diamond cubic Si (Fd-3m), Zn on Si's site next to interstitial Co, charge -1, spin 1, about C3v symmetry, nucleus: Si with 4 Si at 2.36 to 2.39 Å and 1 Co at 2.78 Å, 2.78 Å from the atom with the most spin, mean of 3 alike | hybrid DFT (HSE06) (remark: the isotropic part lacks core polarization) | principal ²⁹Si hyperfine value (smallest in size): -10.8 MHz | principal ²⁹Si hyperfine value (middle in size): -11.7 MHz | principal ²⁹Si hyperfine value (largest in size): -13.1 MHz
the aqueous cleavage of the Si-O bond of Si(OH)3-OSi(CH3)3 (a cluster model of a silylated oxide or low-k film) by H3PO4, 3 further explicit waters, etchant at 1 mol/L, associative path | LC-ωPBE-D3(BJ)/SMD//B3LYP-D4 (remark: this method missed its lab check) | Gibbs energy barrier at 25 °C (largest rise from the reactants or any minimum reached first): 73.5 kJ/mol | log10 of the Eyring rate per bond in s⁻¹ (25 °C, 1 mol/L of etchant): -0.1
wurtzite ZnO(0001) capacitor with Co(0001) electrodes under short-circuit boundary conditions, 8 cation planes thick, hcp Co strained to fit the film, abrupt single-domain model, planes counted from the interface that the polarization points away from | r2SCAN+rVV10 (remark: not checked against measurements; an electrode reconstructed) | mean cation Bader charge in cation plane 7: 1.26 e | mean cation Bader charge in cation plane 8: 1.01 e
aluminum nitride, Be-Hf pair (Be<sub>Al</sub>–Hf<sub>Al</sub>), in its lowest form at each charge | hybrid DFT (HSE06) (remark: not checked against measurements) | lowest principal value of the elastic dipole (positive if it expands the crystal) (charge 0): -0.9 eV | middle principal value of the elastic dipole (positive if it expands the crystal) (charge 0): 6.6 eV | highest principal value of the elastic dipole (positive if it expands the crystal) (charge 0): 7.0 eV
decomposition of adsorbed Mo(C<sub>6</sub>H<sub>6</sub>)<sub>2</sub> to adsorbed Mo(C<sub>6</sub>H<sub>6</sub>) and adsorbed C<sub>6</sub>H<sub>6</sub> on Mo(110) with 11.4 preadsorbed O atoms per nm², 1.75 nm² cell | harmonic transition-state theory on RPBE//rev-vdW-DF2 (remark: the layer has a lower arrangement that the search missed; the path may rise further; only an estimate, as no saddle converged) | log10 of the reaction probability per collision from the gas (300 °C, if the layer doesn't block it): -8.0
cleavage of the Ti–O bond by aqueous HF<sub>2</sub>⁻ in the Ti(OH)<sub>3</sub>-OTi(OH)<sub>3</sub> cluster model of TiO<sub>2</sub>, 2 further explicit waters, etchant at 1 mol/L, a path on which the metal first binds the new group | ωB97M-V/C-PCM//B3LYP-D4 (remark: this method missed its lab check; includes the metal's uptake of water; the metal may hold too few waters; forms with a further bridge, which can be much lower, were left out) | Gibbs energy of the product complex relative to the separated reactants (25 °C): -38.4 kJ/mol
outward migration of atomic nitrogen at the aluminum-terminated (100) surface of NiAl, 1.5 N atoms/nm², from its most stable site up to 2.15 Å deep to that on the surface | rev-vdW-DF2 (remark: not checked against measurements) | overall barrier (without zero-point energy): 0.23 eV | zero-point correction to the barrier: -0.03 eV | rate prefactor (300 °C): 8.8e+12 s⁻¹
Y_Ti substitutional defect in amorphous Ti<sub>42</sub>Si<sub>8</sub>N<sub>50</sub>, mean over sites | PBEsol on r2SCAN geometries (remark: not checked against measurements; a learned potential made the glass) | substitution energy (against bulk Y and bulk Ti): 0.30 eV
(101) surface of α-cristobalite SiO<sub>2</sub> with 4.9 Q³ silanols per nm², reaction O-SiH3* + H2Se → O-SiH2(SeH)* + H2 (co-reactant's ligand exchange; following O-H* + SiH3(NiPr2) → O-SiH3* + HNiPr2; the grafted Si is bonded to one O of the surface), 1.63 nm² cell | r2SCAN+rVV10 | highest occupied level of the slab (before the step, relative to vacuum): -8.12 eV | lowest unoccupied level of the slab (before the step, relative to vacuum): -1.52 eV | change in the cell's outward dipole (at the transition state, from the surface before the step): -0.16 e Å
monoclinic zirconia (P2<sub>1</sub>/c, #14), Sr-Ta pair (Sr<sub>Zr</sub>–Ta<sub>Zr</sub>), charge -2, spin 1/2, about C1 symmetry, nucleus: Sr with 7 O at 2.29 to 2.48 Å, part of the defect, 3.36 Å from the atom with the most spin | hybrid DFT (HSE06) (remark: the isotropic part lacks core polarization) | isotropic ⁸⁷Sr hyperfine coupling a: -0.08 MHz | axial ⁸⁷Sr hyperfine coupling b (A∥ = a + 2b): -0.12 MHz
ZrB2 (P6/mmm), (10-10) surface, AlB2-type structure, 16.5 Å slab, relaxed in the 1×1 cell, cut between atomic planes 0.91 Å apart, with B outermost on one side and Zr on the other, on the side cut with B outermost, for the B atom 2.43 Å below the outermost atom | DFT (r2SCAN) (remark: r2SCAN probably overstates the clean faces' magnetism) | outward displacement from the bulk site: 0.00 Å | lateral displacement from the bulk site: 0.00 Å | Bader charge: -0.84 e | shortest B-B distance: 1.826 Å
gaseous C3H12BN (SMILES [BH3-][NH2+]CCC), from the crystal with space group P21/c, 4 formula units per primitive cell | rev-vdW-DF2 | dipole moment: 5.79 D | lowest harmonic wavenumber: 86 cm-1 | mean B-N bond length: 1.634 Å
hydroxylated monoclinic HfO<sub>2</sub>(-111) with 2.3 terminal OH, 2.3 bridging OH and 2.3 H<sub>2</sub>O per nm², reaction O-H* + ZnEt2 → O-ZnEt* + C2H6 (first ligand exchange), 1.31 nm² cell | ωB97M-V//r2SCAN+rVV10 (remark: not checked against measurements; other bonds change too) | reaction energy (from the separated reactants to the separated products): -1.37 eV | reaction energy (from the separated reactants to the adsorbed products, before desorption): -1.69 eV | desorption energy of the gaseous product: 0.32 eV
the gas-phase protolysis HfHI3 + H2 → HfH2I2 + HI | r2SCAN-D4//ωB97X-D3(BJ) (remark: the same calculation in ωB97M-V missed its lab check on transition metals' reaction enthalpies) | reaction enthalpy at 298 K: 193.3 kJ/mol
La-doped monoclinic ZrO<sub>2</sub> (P21/c) with 6.25% of cation sites doped, charge-compensating O vacancies on 1.56% of O sites and uncompensated O vacancies on a further 3.12%, stress-free, one quasi-random Zr30La2O61 cell | DFT (PBEsol) (remark: not checked against measurements) | energy relative to the polar Pca21 phase: -22.1 meV per formula unit
H-covered Ge(111) with one adatom bound to each topmost Ge, etch step (*Ge)GeF3 + HF(g) + H2O(g) → *GeH + GeF4(g) + H2O(g) (HF breaking the last Ge-Ge back bond, with H2O as the proton's relay; once the site has reacted with 2 HF), 1.25 nm² cell | HSE06-D3(BJ)//r2SCAN+rVV10 (remark: r2SCAN+rVV10 missed its lab check on barriers; a barrierless path may exist; a better way to the gas may need less; a lower path may exist; other bonds change too; the product probably lies well above its usual form) | overall barrier (largest rise from any state to a later one, desorption included): 2.27 eV
Si<sub>0.5</sub>Ge<sub>0.5</sub>(100) with OH on the Si atom and H on the Ge atom of every dimer, alternating sides along the row, band of the symmetric C-H stretch of CH3 bonded to Si (3 modes per cell) at the reacting site after the step O-H* + SiMe3(NMe2) → O-SiMe3* + HNMe2, 1.2 nm² cell | r2SCAN+rVV10 (remark: one random arrangement of the alloy; the product may have lower forms) | harmonic wavenumber (intensity-weighted mean): 2997 cm-1 | anharmonic wavenumber (Morse estimate): 2869 cm-1 | harmonic wavenumber with D in place of H: 2152 cm-1
amorphous GeSe, reaction Ge-Ge + HF → Ge-F + H-Ge of one molecule with one Ge-Ge bond, at one 2.55 Å bond picked as typical, with the attacked Ge bonded to 2 Se and 2 Ge, and the leaving Ge to 3 Se and 1 Ge at angles of 105°, 115° and 132° to the bond | transition-state theory on r2SCAN+rVV10 (remark: not checked against measurements; a learned potential made the glass; may be several orders of magnitude too high; no tunnelling or back reaction) | log10 of the rate constant in s⁻¹ (once the molecule is beside the bond, 25 °C): -2.8 | log10 of the rate per bond in s⁻¹ (in equilibrium with the gas at 1 bar, 25 °C): -14.6
Cl_O in amorphous Ga-Zn oxide (Ga:Zn = 1:5), at an O site originally bonded to Zn at 1.82 Å, Zn at 2.05 Å, Zn at 2.12 Å, Zn at 2.18 Å | hybrid DFT (HSE06) (remark: a learned potential made the glass; not checked against measurements; one site in one model; includes a lasting rearrangement of the glass) | reaction energy of filling the O vacancy (negative if favourable) (from ½Cl2, charge 0 when empty and +1 when filled, Fermi level at the conduction band minimum): -2.76 eV | reaction energy of filling the O vacancy (negative if favourable) (from ½Cl2, charge +2 when empty and +1 when filled, Fermi level at the conduction band minimum): -3.27 eV
hexagonal wurtzite Al<sub>0.86</sub>B<sub>0.14</sub>N(0001) slab between the Si-terminated (111) surfaces of two CoSi<sub>2</sub> electrodes shorted together, 8 cation planes thick, ordered alloy with zigzag chains of the rarer cation, fluorite-type CoSi2 strained to fit the film, abrupt single-domain model | RPBE on r2SCAN+rVV10 geometries (remark: not checked against measurements; the electrode is strained by up to 7.1%; an electrode reconstructed) | out-of-plane electric field in the film (negative if it opposes the polarization): 1.6 MV/cm
entrance-channel complex of the gas-phase Sc(NH<sub>2</sub>)Cl<sub>2</sub> + NH<sub>3</sub> → Sc(NH<sub>2</sub>)<sub>2</sub>Cl + HCl protolysis, singlet | r2SCAN-D4//ωB97X-D3(BJ) (remark: not checked against measurements) | enthalpy at 298 K relative to the separated reactants: -132.7 kJ/mol
niobium nitride (P-6m2, #187), vacancy-mediated migration of Hf, on Nb's site, paired with a vacancy of Nb | PBEsol on r2SCAN geometries (remark: not checked against measurements; activation energies built on it missed their lab check) | migration barrier (within the (001) plane): 3.14 eV | upper bound on the migration barrier (in all three dimensions): 3.31 eV | top of the highest hop in which the guest moves (above the lowest guest-vacancy pair): 2.67 eV
Nb on Hf's site near the interface of monoclinic HfO2(001) on amorphous SiO2, 1.0 Å into the monoclinic HfO2 from interface 2, at a site bonded to 7 O | hybrid DFT (HSE06) (remark: one site in one model; this method missed its lab check) | vertical level above valence band of monoclinic HfO2 (charge 0 to -1): 5.91 eV | relaxation energy after the vertical transition (charge 0 to -1): 0.79 eV | vertical level above valence band of monoclinic HfO2 (charge -1 to 0): 4.16 eV | relaxation energy after the vertical transition (charge -1 to 0): 0.97 eV | mass-weighted displacement ΔQ between the charge states (0/-1): 2.1 amu^½ Å
a free-standing (111) film of 5 cation layers cut from polar orthorhombic (Pca21) Hf0.5Zr0.5O2, polar axis c, Hf and Zr in alternate planes, at -1.5% biaxial strain, bare | r2SCAN on r2SCAN+rVV10 geometries (remark: not checked against measurements; it may have no barrier to the lower form; only metastable) | vacuum level at the polarization's positive face minus that at its negative face: -2.16 eV